First-principles data

crystal	system	method	remark	result
a-In–Ga–Zn–O with cation ratio In:Ga:Zn = 10:1:1	O atom (bonded to 3 In; 1.69 Å from the defect) at interstitial H (charge -1; as a hydroxyl; nearest metals In at 2.6 Å, In at 2.6 Å, In at 2.6 Å, In at 2.7 Å and In at 3.4 Å)	r2SCAN	such values missed their lab check; a learned potential made the glass; it may ionize in a larger cell; metals trap two of the electrons, and in HSE06 such forms are almost never as stable as charge +1; the sign means little, as η is near 1	¹⁷O C_Q 4.08 MHz; quadrupolar asymmetry 0.94
InGaZnO4 (amorphous, low density, 5.24 g/cm³)	O atom (bonded to 2 In and 2 Zn; 3.76 Å from the defect) at an O vacancy (charge +2; the missing O was bonded to 2 In and 1 Zn; nearest metals In at 2.0 Å, In at 2.1 Å, Zn at 2.3 Å, Ga at 3.1 Å and Zn at 3.2 Å)	r2SCAN	such values missed their lab check; a learned potential made the glass; includes a lasting rearrangement of the glass	¹⁷O C_Q -2.29 MHz; quadrupolar asymmetry 0.18
a-In–Ga–Zn–O with cation ratio In:Ga:Zn = 3:1:2	O atom (bonded to 2 In and 2 Zn; 3.06 Å from the defect) at an O vacancy holding one H (charge +1; as H on metal; the missing O was bonded to 3 In and 1 Ga; nearest metals In at 2.0 Å, In at 2.2 Å, In at 2.3 Å, Ga at 2.8 Å and Zn at 3.2 Å)	LAK on r²SCAN geometries	such values missed their lab check; a learned potential made the glass	¹⁷O C_Q 1.49 MHz
amorphous In-Ga-O with In:Ga = 1:2	O atom (bonded to 2 In and 1 Ga; to 2 In and 2 Ga without the defect; 2.52 Å from the defect) at an O vacancy (charge +2; the missing O was bonded to 1 In and 2 Ga; nearest metals Ga at 1.7 Å, Ga at 1.9 Å, In at 2.2 Å, In at 3.2 Å and Ga at 3.5 Å)	HSE06 on r²SCAN geometries	such values missed their lab check; a learned potential made the glass	¹⁷O C_Q 4.12 MHz
amorphous In-Zn-O with In:Zn = 1:1	O atom (bonded to 3 In and 1 Zn at 2.12 to 2.32 Å), non-defective cell, melt-quench realization 4	r2SCAN	such values missed their lab check; a learned potential made the glass	¹⁷O C_Q 2.98 MHz; quadrupolar asymmetry 0.63
a-In–Ga–Zn–O with cation ratio In:Ga:Zn = 1:3:6	O atom (bonded to 1 In, 1 Ga and 2 Zn; 2.63 Å from the defect) at an O vacancy (charge +2; the missing O was bonded to 1 In, 2 Ga and 1 Zn; nearest metals Zn at 2.3 Å, In at 2.6 Å, Ga at 2.8 Å, Ga at 2.9 Å and Ga at 3.1 Å)	LAK on r²SCAN geometries	such values missed their lab check; a learned potential made the glass	¹⁷O C_Q -3.38 MHz
amorphous Ga-Zn-O with Ga:Zn = 5:1	O atom (bonded to 3 Ga and 1 Zn at 1.96 to 2.15 Å), non-defective cell, melt-quench realization 1	LAK on r²SCAN geometries	such values missed their lab check; a learned potential made the glass	¹⁷O C_Q 2.31 MHz
a-In–Ga–Zn–O with cation ratio In:Ga:Zn = 4:1:1	O atom (bonded to 2 In and 2 Ga; 2.86 Å from the defect) at an O vacancy holding one H (charge -1; as H on metal; the missing O was bonded to 3 In and 1 Ga; nearest metals In at 1.6 Å, In at 1.7 Å, In at 2.5 Å, In at 3.3 Å and In at 3.4 Å)	r2SCAN	such values missed their lab check; a learned potential made the glass; it may ionize in a larger cell; metals trap two of the electrons, and in HSE06 such forms are almost never as stable as charge +1	¹⁷O C_Q 3.81 MHz; quadrupolar asymmetry 0.42
amorphous In-Ga-Zn oxide (In:Ga:Zn = 1:4:1)	O atom (bonded to 2 Ga and 1 Zn; 2.87 Å from the defect) at an O vacancy holding one H (charge +1; as H on metal; the missing O was bonded to 3 Ga; nearest metals Ga at 1.8 Å, Ga at 2.3 Å, Ga at 2.8 Å, Ga at 3.0 Å and Ga at 3.1 Å)	HSE06 on r²SCAN geometries	such values missed their lab check; a learned potential made the glass	¹⁷O C_Q 5.78 MHz
amorphous In-Ga-O with In:Ga = 3:1	O atom (bonded to 2 In and 1 Ga; 2.84 Å from the defect) at an O vacancy (charge 0; the missing O was bonded to 2 In and 1 Ga; nearest metals Ga at 1.6 Å, In at 2.0 Å, In at 2.2 Å, Ga at 3.0 Å and In at 3.5 Å)	HSE06 on r²SCAN geometries	such values missed their lab check; a learned potential made the glass	¹⁷O C_Q 5.43 MHz
amorphous Ga-Zn-O with Ga:Zn = 1:5	O atom (bonded to 4 Zn; 2.34 Å from the defect) at an O vacancy (charge 0; the missing O was bonded to 4 Zn; nearest metals Zn at 1.5 Å, Zn at 1.6 Å, Zn at 2.3 Å, Zn at 2.4 Å and Zn at 3.6 Å)	LAK on r²SCAN geometries	such values missed their lab check; a learned potential made the glass	¹⁷O C_Q -2.18 MHz
amorphous In-Ga-Zn oxide (In:Ga:Zn = 2:1:2)	O atom (bonded to 2 In and 2 Zn at 1.94 to 2.21 Å), defect-free, quenched sample 4	LAK on r²SCAN geometries	such values missed their lab check; a learned potential made the glass; the sign means little, as η is near 1	¹⁷O C_Q 2.13 MHz
amorphous In2O3	O atom (bonded to 4 In; 2.91 Å from the defect) at an O vacancy (charge +2; the missing O was bonded to 4 In; nearest metals In at 1.9 Å, In at 2.3 Å, In at 2.6 Å, In at 2.8 Å and In at 3.0 Å)	r2SCAN	such values missed their lab check; a learned potential made the glass	¹⁷O C_Q 1.30 MHz; quadrupolar asymmetry 0.84
amorphous Ga-Zn-O with Ga:Zn = 1:1	O atom (bonded to 2 Ga and 1 Zn; to 1 Ga and 2 Zn without the defect; 3.46 Å from the defect) at an O vacancy (charge +2; the missing O was bonded to 1 Ga and 3 Zn; nearest metals Ga at 2.5 Å, Zn at 2.6 Å, Zn at 2.7 Å, Zn at 2.8 Å and Ga at 3.6 Å)	r2SCAN	such values missed their lab check; a learned potential made the glass; includes a lasting rearrangement of the glass	¹⁷O C_Q -4.78 MHz; quadrupolar asymmetry 0.51
amorphous In-Zn-O with In:Zn = 1:3	O atom (bonded to 1 In and 3 Zn; 2.74 Å from the defect) at an O vacancy (charge 0; the missing O was bonded to 1 In and 3 Zn; nearest metals Zn at 1.6 Å, Zn at 1.8 Å, In at 1.9 Å, Zn at 3.1 Å and Zn at 3.2 Å)	HSE06 on r²SCAN geometries	such values missed their lab check; a learned potential made the glass; it may ionize in a larger cell	¹⁷O C_Q -2.03 MHz
a-In–Ga–Zn–O with cation ratio In:Ga:Zn = 1:1:4	O atom (bonded to 2 In and 2 Zn; 3.24 Å from the defect) at an O vacancy holding one H (charge -1; as H on metal; the missing O was bonded to 4 Zn; nearest metals Zn at 1.9 Å, Zn at 2.1 Å, Zn at 2.1 Å, Zn at 2.8 Å and Zn at 3.0 Å)	HSE06 on r²SCAN geometries	such values missed their lab check; a learned potential made the glass; it may ionize in a larger cell; metals trap two of the electrons, and in HSE06 such forms are almost never as stable as charge +1	¹⁷O C_Q -3.17 MHz
a-In–Ga–Zn–O with cation ratio In:Ga:Zn = 2:1:1	O atom (bonded to 2 In and 1 Ga; 2.83 Å from the defect) at an O vacancy (charge 0; the missing O was bonded to 1 In and 2 Ga; nearest metals In at 1.5 Å, Ga at 1.7 Å, Ga at 2.8 Å, Zn at 3.2 Å and Zn at 3.3 Å)	r2SCAN	such values missed their lab check; a learned potential made the glass	¹⁷O C_Q -3.94 MHz; quadrupolar asymmetry 0.75
a-In–Ga–Zn–O with cation ratio In:Ga:Zn = 4:2:3	O atom (bonded to 1 In and 3 Zn; 3.07 Å from the defect) at an O vacancy holding one H (charge -1; as H on metal; the missing O was bonded to 3 In and 1 Zn; nearest metals In at 2.2 Å, In at 2.2 Å, Zn at 2.3 Å, In at 2.3 Å and Ga at 3.2 Å)	LAK on r²SCAN geometries	such values missed their lab check; a learned potential made the glass; it may ionize in a larger cell; metals trap two of the electrons, and in HSE06 such forms are almost never as stable as charge +1; the sign means little, as η is near 1	¹⁷O C_Q 2.86 MHz
amorphous In-Zn-O with In:Zn = 1:2	O atom (bonded to 1 In and 4 Zn; to 1 In and 3 Zn without the defect; 3.25 Å from the defect) at interstitial H (charge -1; as a hydroxyl; nearest metals Zn at 2.3 Å, Zn at 2.6 Å, Zn at 2.6 Å, Zn at 2.6 Å and Zn at 2.7 Å)	LAK on r²SCAN geometries	such values missed their lab check; a learned potential made the glass; it may ionize in a larger cell; metals trap two of the electrons, and in HSE06 such forms are almost never as stable as charge +1; the sign means little, as η is near 1	¹⁷O C_Q -2.07 MHz
amorphous Ga-Zn oxide (Ga:Zn = 1:2)	O atom (bonded to 4 Zn at 1.93 to 2.02 Å), defect-free, quenched sample 2	r2SCAN	such values missed their lab check; a learned potential made the glass	¹⁷O C_Q -2.51 MHz; quadrupolar asymmetry 0.76
a-In–Ga–Zn–O with cation ratio In:Ga:Zn = 2:2:1	O atom (bonded to 2 In and 1 Zn at 1.97 to 2.15 Å), non-defective cell, melt-quench realization 3	r²SCAN with semicore states	such values missed their lab check; a learned potential made the glass	¹⁷O C_Q 4.10 MHz
a-In–Ga–Zn–O with cation ratio In:Ga:Zn = 1:3:2	O atom (of a hydroxyl; neighbours Ga at 1.94 Å (which has 5 O), Zn at 2.00 Å (4 O); H at 0.969 Å; 0.97 Å from the defect) at interstitial H (charge -1; as a hydroxyl; nearest metals Ga at 2.4 Å, Zn at 2.5 Å, In at 3.1 Å, Ga at 3.4 Å and Zn at 3.7 Å)	HSE06 on r²SCAN geometries	such values missed their lab check; a learned potential made the glass; it may ionize in a larger cell; metals trap two of the electrons, and in HSE06 such forms are almost never as stable as charge +1; the sign means little, as η is near 1	¹⁷O C_Q 7.16 MHz; quadrupolar asymmetry 0.98